Ca4TiN4 (P-1)
functional: DFT (PBEsol)
formation energy: -1.3 eV/atom

PtNiZn2Y2Ge4 (C222, #21)
functional: HSE06 hybrid DFT
formation energy: -0.7 eV/atom